1. RuAl(110)/Pca2_1-Hf0.5Zr0.5O2(001)/RuAl(110) heterostructure under short-circuit boundary conditions, 4 cation planes thick, ordered alloy, CsCl-type RuAl strained to fit the film, abrupt single-domain model, polarization counted from cubic fluorite, at the interface that the polarization points toward: r²SCAN+rVV10 (remark: not checked against measurements; the film reconstructed here) Zr(film)–Al(electrode) contacts per unit interface area 6.3 per nm², minimum d(Zr–Al) across the interface (film Zr, electrode Al) 2.79 angstrom, average Zr–Al contact length (Zr in the film, Al in the electrode) 3.04 angstrom, Hf(film)–Al(electrode) contacts per unit interface area 6.3 per nm², minimum d(Hf–Al) across the interface (film Hf, electrode Al) 2.81 angstrom, average Hf–Al contact length (Hf in the film, Al in the electrode) 3.18 angstrom